Computed values

With r²SCAN ΔSCF, we obtain for the O atom (of those within 4 Å) whose 1s level changes most at interstitial H (charge -1) in amorphous In-Ga-Zn oxide (In:Ga:Zn = 2:1:1) (remark: not checked against measurements; a learned potential made the glass; without the cell's charged background, about 0.2 eV higher per unit of positive charge; some sites include a lasting rearrangement of the glass; most sites probably have a lower form) an average O 1s binding energy shift of 27 sites with respect to the O average in the defect-free film of -0.35 eV, an O 1s chemical shift with respect to the average O 1s binding energy in the defect-free film, lowest of 27 sites of -0.96 eV, a XPS binding-energy shift of O 1s from the oxygen average in the defect-free film (highest value among 27 sites) of 0.53 eV, an avg. ΔBE(O 1s) (3 sites bonded to 2 In + 1 Ga + 1 Zn, vs. mean O BE of the defect-free film) of 0.09 eV, a ΔEB(O 1s) averaged over the 5 sites with a first coordination shell of 2 In and 1 Zn, measured from the mean O value in the film without defects of -0.67 eV and a ΔEB(O 1s) averaged over the 3 sites with a first coordination shell of 2 In and 2 Zn, measured from the mean O value in the film without defects of -0.68 eV.
Calculations on an O atom (bonded to 3 Pt of the surface) of the adsorbed product of the step MoO2Cl2 → MoOCl2* + O* on clean Pt(111) (at a coverage of 0.94/nm²) with PBEsol ΔSCF on r²SCAN+rVV10 geometries (remark: not checked against measurements; the program warned about the relaxation's electronic state; the product may have lower forms) yield an O 1s binding energy plus the adsorbate-free surface's work function minus the 1s binding energy of O bonded to Mo in gaseous MoO2Cl2 of -2.36 eV.
With LAK ΔSCF on r²SCAN geometries, we obtain for an O atom (neighbours Ga at 1.93 Å (which has 4 O), Ga at 1.96 Å (3 O), Ga at 2.01 Å (4 O), In at 2.41 Å (5 O); 2.36 Å from the defect) at an O vacancy (charge 0; the missing O was bonded to 3 Ga; nearest metals Ga at 1.4 Å, Ga at 1.7 Å, Ga at 2.1 Å, Ga at 3.5 Å and Ga at 3.5 Å) in a-In–Ga–Zn–O with cation ratio In:Ga:Zn = 1:3:2 (remark: not checked against measurements; a learned potential made the glass) an O 1s XPS binding energy shift vs. the mean over O atoms in the defect-free film of 0.83 eV.
Calculations on an O atom (of a hydroxyl; neighbours Zn at 1.91 Å (which has 3 O), Ga at 1.95 Å (4 O); H at 0.972 Å; 0.97 Å from the defect) at interstitial H (charge +1; as a hydroxyl; nearest metals Zn at 2.4 Å, Ga at 2.5 Å, Zn at 2.7 Å, Zn at 3.3 Å and Zn at 3.3 Å) in amorphous InGaZnO4 with a low mass density of 4.75 g cm⁻³ with HSE06 ΔSCF on r²SCAN geometries (remark: a learned potential made the glass; includes a lasting rearrangement of the glass; without the cell's charged background, about 0.2 eV higher per unit of positive charge) yield an O 1s XPS binding energy shift vs. the mean over O atoms in the defect-free film of 2.20 eV.
With r²SCAN ΔSCF on HSE06 geometries, we obtain for an O atom (bonded to 1 Si at 1.73 Å and 2 Al at 1.83 to 1.85 Å; 4.2 Å from the defect's centre; 1.3 Å into the amorphous Al2O3 from the interface) at an O vacancy with added H (charge -1; 1.2 Å into the amorphous Al2O3 from the interface) in a stack of amorphous Al2O3 film on amorphous SiO2 (remark: atoms' shifts narrowly missed their lab check; one small model of the interface; atoms move off their sites) an EB(O 1s, with defect) − EB(O 1s, same atom without defect) of -0.96 eV.
Calculations on an O atom (neighbours Ga at 1.90 Å (which has 5 O), Zn at 2.09 Å (5 O), In at 2.10 Å (5 O), Zn at 2.12 Å (4 O); 3.79 Å from the defect) at interstitial H (charge -1; as H on metal; nearest metals Zn at 1.6 Å, Zn at 1.9 Å, Zn at 2.8 Å, Zn at 3.0 Å and In at 3.1 Å) in amorphous In-Ga-Zn oxide (In:Ga:Zn = 2:1:3) with HSE06 ΔSCF on r²SCAN geometries (remark: not checked against measurements; a learned potential made the glass; the structure isn't a minimum in HSE06; usually not the lowest form at this charge; without the cell's charged background, about 0.2 eV higher per unit of positive charge) yield an O 1s XPS binding energy shift vs. the mean over O atoms in the defect-free film of -0.04 eV.
With LAK ΔSCF on r²SCAN geometries, we obtain for an O atom (of a hydroxyl; neighbours In at 2.26 Å (which has 6 O), In at 2.32 Å (5 O), In at 2.41 Å (6 O); H at 0.990 Å; 0.99 Å from the defect) at interstitial H (charge +1; as a hydroxyl; nearest metals In at 2.6 Å, In at 2.7 Å, In at 2.9 Å, In at 3.0 Å and In at 3.2 Å) in In-Zn-O in the amorphous phase (In:Zn at. ratio 5:1) (remark: a learned potential made the glass; without the cell's charged background, about 0.2 eV higher per unit of positive charge) an O 1s XPS binding energy shift vs. the mean over O atoms in the defect-free film of 1.73 eV.
With LAK ΔSCF on r²SCAN geometries, we obtain for an O atom (of a hydroxyl; neighbours Ga at 2.01 Å (which has 5 O), Ga at 2.11 Å (6 O), In at 2.25 Å (5 O); H at 0.991 Å; 0.99 Å from the defect) at an O vacancy holding two H (charge +2; as one H on metal and a hydroxyl; the missing O was bonded to 3 Ga; nearest metals Ga at 1.8 Å, Ga at 2.4 Å, Ga at 2.8 Å, Ga at 2.9 Å and Ga at 3.1 Å) in a-In–Ga–Zn–O with cation ratio In:Ga:Zn = 1:4:1 (remark: a learned potential made the glass; without the cell's charged background, about 0.2 eV higher per unit of positive charge) an O 1s XPS binding energy shift vs. the mean over O atoms in the defect-free film of 1.46 eV.
Calculations on an O atom (bonded to 1 Si at 1.57 Å and 1 Zr at 2.01 Å with an angle of 125°; 0.2 Å into the amorphous ZrO2 from the SiO2/ZrO2 interface nearest the channel's upper face) in a stack of ZrO2 on Si(001) with an interfacial SiO2 layer with HSE06 ΔSCF (remark: atoms' shifts narrowly missed their lab check; one small model of the interface; includes this model's interface dipole) yield a shift in oxygen 1s binding energy from the average for atoms inside the amorphous SiO2 layer atop the channel of -1.65 eV.
Calculations on an O atom (bonded to C, and to 2 W of the surface; one of 2 alike) of intact adsorbed tricarbonyl(2,3-dimethylbutadiene)ruthenium on clean W(110) (at a coverage of 0.88/nm²) with RPBE ΔSCF on r²SCAN+rVV10 geometries (remark: not checked against measurements; at best metastable, as a reacted form is lower) yield a ΔBE(O 1s) vs. O bonded to C in Ru(dmbd)(CO)3(g) (adsorbate-free surface work function added) of -2.85 eV.
With HSE06 ΔSCF on r²SCAN geometries, we obtain for an O atom (of a hydroxyl; neighbours Ga at 2.06 Å (which has 5 O), Zn at 2.07 Å (4 O), In at 2.36 Å (5 O); H at 0.976 Å; 0.98 Å from the defect) at an O vacancy holding two H (charge +2; as one H on metal and a hydroxyl; the missing O was bonded to 1 In, 1 Ga and 1 Zn; nearest metals Ga at 2.1 Å, Zn at 2.5 Å, In at 2.7 Å, Zn at 3.3 Å and Ga at 3.5 Å) in a-In–Ga–Zn–O with cation ratio In:Ga:Zn = 1:3:6 (remark: a learned potential made the glass; without the cell's charged background, about 0.2 eV higher per unit of positive charge) an O 1s XPS binding energy shift vs. the mean over O atoms in the defect-free film of 1.48 eV.
Calculations on an O atom (bonded to 3 Hf at 2.04 to 2.11 Å; 4.2 Å from the defect's centre; 1.6 Å into the amorphous HfO2 from the interface) at interstitial H (charge +1; 4.6 Å into the amorphous HfO2 from the interface) in a stack of amorphous HfO2 film on amorphous SiO2 with r²SCAN ΔSCF on HSE06 geometries (remark: atoms' shifts narrowly missed their lab check; one small model of the interface) yield an EB − ⟨EB⟩ for O 1s (average taken inside the amorphous HfO2 without the defect) of 0.78 eV.
With HSE06 ΔSCF on r²SCAN geometries, we obtain for a complex of Al on the Si site and an O monovacancy in quartz (SiO2) (P3_221, No. 154) (charge -1, atom: O with 1 Si at 1.58 Å and 1 Al at 1.74 Å, 1.7 Å from the defect) (remark: such values missed their lab check) an O 1s core-level shift relative to the perfect crystal of -2.44 eV.
Calculations on an O atom (bonded to 1 H at 0.99 Å and 2 Si at 1.74 to 1.88 Å; bonded to the added H; 1.0 Å into the amorphous SiO2 from the interface) at interstitial H (charge +1; 1.3 Å into the amorphous SiO2 from the interface) in a stack of SiO2 on (110)-oriented Si with PBEsol ΔSCF on HSE06 geometries (remark: atoms' shifts narrowly missed their lab check; one small model of the interface) yield an EB(O 1s, with defect) − EB(O 1s, same atom without defect) of 2.86 eV, an O 1s initial-state shift referenced to the same atom without the defect of 2.74 eV and a final-state term of ΔEB(O 1s) relative to the same atom in the defect-free model of 0.12 eV.
With r²SCAN ΔSCF, we obtain for a complex of O on the N site and a H interstitial in w-AlN (charge 0, atom: O with 4 Al at 1.86 to 2.02 Å, part of the defect) (remark: such values missed their lab check) an O 1s core-level binding energy shift relative to substitutional O on the N site in charge state +1 of -1.04 eV, an O 1s BE shift due to initial-state effects, relative to the O-on-N defect at q = +1 of -1.07 eV and a core-hole screening contribution to the O 1s binding-energy shift with respect to substitutional O_N with charge +1 of 0.03 eV.
With PBEsol ΔSCF on HSE06 geometries, we obtain for an O atom (bonded to 1 H at 0.96 Å and 2 Al at 1.89 to 1.99 Å; bonded to the added H; 2.6 Å into the amorphous Al2O3 from the interface) at interstitial H (charge +1; 1.9 Å into the amorphous Al2O3 from the interface) in a stack of amorphous HfO2 film on amorphous Al2O3 (remark: atoms' shifts narrowly missed their lab check; one small model of the interface; the band offset between the layers probably has the wrong sign) an EB − ⟨EB⟩ for O 1s (average taken inside the amorphous HfO2 without the defect) of 3.07 eV, an O 1s core-level shift in the initial-state approximation, relative to the average for atoms inside the amorphous HfO2 in the absence of the defect of 1.76 eV and a screening contribution to the O 1s binding-energy shift with respect to the average inside the a-HfO2 without the defect of 1.31 eV.